Calculations on gaseous RuEt(CO) (name: carbonyl(ethyl)ruthenium) with binary-encounter-Bethe (BEB) theory on Hartree-Fock orbitals with an ωB97M-V threshold (remark: not checked against measurements; Hartree-Fock's electronic state may differ from DFT's) yield a total electron impact ionisation cross-section at 50 eV of 13.6 Å², a total electron impact ionisation cross-section at 70 eV of 14.5 Å², a total electron impact ionisation cross-section at 100 eV of 14.2 Å², a total electron impact ionisation cross-section at 200 eV of 11.6 Å², a total electron impact ionisation cross-section at 500 eV of 6.96 Å² and a total electron impact ionisation cross-section at 1000 eV of 4.26 Å².